Simulation summary

When Rb3Na2IrO6 (C2/m) is calculated with r2SCAN, the computed band gap E_g of the nonmetallic spin channel is 1.10 eV.
When FeV2S4 (C2/m) is calculated with r2SCAN, the computed band gap E_g of the nonmetallic spin channel is 0.78 eV.
When Mn7O12 (Im-3) is calculated with r2SCAN+U, the computed band gap E_g of the nonmetallic spin channel is 2.91 eV.
We ran r2SCAN on Ru4Ca3Sr3O14 (P1) and found that its computed band gap E_g of the nonmetallic spin channel is 1.07 eV.
We ran r2SCAN on OsScBaO6 (P312) and found that its computed band gap E_g of the nonmetallic spin channel is 2.00 eV.
When AmBS3 (Pna21) is calculated with r2SCAN, the computed band gap E_g of the nonmetallic spin channel is 3.01 eV.
When V2NpNa3Se6 (C2/m) is calculated with r2SCAN, the computed band gap E_g of the nonmetallic spin channel is 2.47 eV.
We ran r2SCAN+U on LiV2O4 (R-3m) and found that its computed band gap E_g of the nonmetallic spin channel is 3.10 eV.